DFT results

Ca2FeAlO5 (tetracalcium aluminoferrite) (P2_1/m) | r2SCAN+U | bulk modulus B: 146 GPa
CaB2C2 (P4/mbm) | r2SCAN meta-GGA | bulk modulus B: 141 GPa
Er4WN4 (P4/nmm) | r2SCAN meta-GGA | bulk modulus B: 195 GPa
Ba4Sc2Hf2O11 (I4/mmm) | r2SCAN meta-GGA | bulk modulus B: 139 GPa
BaHfZrOs3PdAl2 (Pmmn) | GGA-PBEsol | bulk modulus B: 61 GPa
BeAl2C2 (P1) | GGA-PBEsol | bulk modulus B: 171 GPa
GdSBr (Pmmn) | r2SCAN+rVV10 | bulk modulus B: 25 GPa
Zn2TiGe2O8 (Cmc2_1) | r2SCAN meta-GGA | bulk modulus B: 175 GPa
ScTe4 (P4/mcc) | r2SCAN+rVV10 | bulk modulus B: 30 GPa
Cu3P (P63/mmc) | r2SCAN+rVV10 | bulk modulus B: 155 GPa
KRu2Sb2 (I4/mmm) | r2SCAN+rVV10 | bulk modulus B: 49 GPa
Ni3Sn2 (Pnma) | r2SCAN meta-GGA | bulk modulus B: 147 GPa